First-principles data

With HISS, we obtain for a (10-10) slab of BaRhPt<sub>2</sub>Ga<sub>4</sub> (R-3m, no. 166) (t<sub>film</sub> = 6.1 Å) (remark: doubtful: it includes the strain energy of another functional's geometry) a specific surface energy of 1.20 J/m².

With LDA, we obtain for a neutral H-site vacancy (1-fold site) in Sr<sub>2</sub>PtH<sub>4</sub> (I4/mmm, no. 139) (35-atom host supercell, chemical potentials taken from the elemental phases) (remark: doubtful: it includes the strain energy of another functional's geometry) a defect formation enthalpy ΔH<sub>f</sub> of 2.11 eV.